Calculated properties

I-4 ZnAl2Se4(100) on P63/mmc MoS2(0001); r2SCAN+rVV10 with HSE06 band edges; valence band offset (ZnAl2Se4 relative to MoS2): -1.64 eV; conduction band offset (ZnAl2Se4 relative to MoS2): 0.139 eV
R32 Ni3Se2(01-12) on I-42d CuAlS2(110); r2SCAN+rVV10; shortest interfacial contact distance: 2.27 angstrom; interface dipole: -0.396 eV
Cm AlGa3N4(010) [wurtzite (11-20)]/R-3c Ga2O3(01-12) heterostructure; r2SCAN+rVV10 with HSE06 band edges; valence band offset (AlGa3N4 relative to Ga2O3): 1.19 eV; conduction band offset (AlGa3N4 relative to Ga2O3): 0.293 eV
P-3m1 Pr2O2S(0001)/Pnma PbBr2(100) heterostructure, lattice match 3; r2SCAN+rVV10 with HSE06 band edges (remark: 4f levels left out); valence band offset (Pr2O2S relative to PbBr2): 1.53 eV; conduction band offset (Pr2O2S relative to PbBr2): 1.89 eV
F-43m CuI(100) on P-4m2 AlInP2(100) [zincblende (110)]; r2SCAN+rVV10; work of separation W_sep: 0.788 J m-2; shortest interfacial contact distance: 2.24 angstrom; interface dipole: 0.814 eV
SrAlGeN3 in P21; r2SCAN; magnetic moment per atom: 0.0 μB/atom
BeGeN2 in Pna2_1; r2SCAN; mass density: 4.93 g/cm3; E_hull (compound itself excluded from the hull): -166 meV atom⁻¹; cohesive energy: 5.05 eV atom⁻¹
B4C in P-1; HSE06; computed minimum vertical gap between the valence and conduction bands: 3.80 eV [observed: B4C (rhombohedral, R-3m): band gap = 2.1 eV (298 K, listed as direct)]
Fm-3m BaF2(110)/R-3c NdAlO3(10-14) heterostructure; r2SCAN+rVV10 with HSE06 band edges (remark: 4f levels left out); valence band offset (BaF2 relative to NdAlO3): -3.08 eV; conduction band offset (BaF2 relative to NdAlO3): 0.0778 eV
Zr on Cd2SeTe(001); r2SCAN with HSE06 band edges (remark: this method failed a lab check: a barrier's change between two contacts on one III–V crystal; this method failed a lab check: a barrier's change between two nitrides or other such compounds on Si or Ge); Φ_Bn: -0.0464 eV; Φ_Bp: 1.14 eV
Zr3P in P4_2/n, (111)-oriented surface; r2SCAN; work function Φ: 3.6 eV
P4_2/nmc ZrO2(001)/P4mm PbTiO3(100) heterostructure; r2SCAN+rVV10 with HSE06 band edges; valence band offset (ZrO2 relative to PbTiO3): -1.94 eV; conduction band offset (ZrO2 relative to PbTiO3): 0.895 eV
Pm-3m KTaO3(110)/R-3m KHoS2(10-14) heterostructure; r2SCAN+rVV10 with HSE06 band edges (remark: 4f levels left out); valence band offset (KTaO3 relative to KHoS2): -3.10 eV; conduction band offset (KTaO3 relative to KHoS2): -2.85 eV
Fm-3m LiI(100)/I-42d AgInS2(110) heterostructure, lattice match 2; r2SCAN+rVV10 with HSE06 band edges; valence band offset (LiI relative to AgInS2): -0.432 eV; conduction band offset (LiI relative to AgInS2): 3.08 eV
SrSnO3/PbSnO3 on SrHfO3(001); a dielectric-dependent hybrid+SOC (remark: this method failed a lab check: barrier for electrons); conduction band offset (PbSnO3 relative to SrSnO3): 0.0758 eV
solid solution of lanthanum in copper at a temperature of 600 K; r2SCAN; free energy of grain boundary segregation: -1.91 eV; segregation energy at the most favorable site: -2.42 eV; solute misfit volume: 22.4 Å^3